First-principles data

## In2Ge2O7 (space group Fd-3m), -2% biaxial strain in the (001) plane
LDA results
remark: doubtful
harmonic average of the effective mass of holes over crystal directions: 1.077 mₑ

## trigonal NiCoIrSi6 (space group #156)
r2SCAN results
DOS near EF (about ±0.2 eV): 0.229 states/eV per atom

## In2AlAs3 (space group P3m1)
r2SCAN results
theoretical minimum direct energy gap: 0.688 eV

## hexagonal HfMg4Sr (space group #187)
LDA results
remark: doubtful
DOS near EF (about ±0.4 eV): 0.994 states/eV per atom